First-principles data

When the (100) surface of Cs2PbCl2Br2 in I4/mmm (14.0 Å film) is calculated with r²SCAN, the E_surf is 0.13 J/m^2.
When GaTiO3 in R3c, rhombohedral is calculated with optB88-vdW, the density of states N(E) averaged over approximately E_F ± 0.4 eV is 0.570 states/eV per atom, the spin polarization P close to the Fermi level is 93.76 % and the maximum atom-resolved spin moment is 0.876 μB.
When a strontium atom occupying a potassium lattice site (site 1 of 2) in TlScK2Cl6 in R3, rhombohedral (1 in 8) is calculated with r²SCAN, the unit-cell edge length a is 7.473 Å, the cell length c is 19.64 Å, the average nearest-neighbor distance at the 6-coordinate dopant site is 2.918 Å and the volumetric strain based on volume per atom is 0.083 %.
When the (100) face of Ni3PtCr in C2/m, monoclinic (6.3 Å film) is calculated with HISS (remark: doubtful: it includes the strain energy of another functional's geometry), the E_surf is 1.99 J/m^2.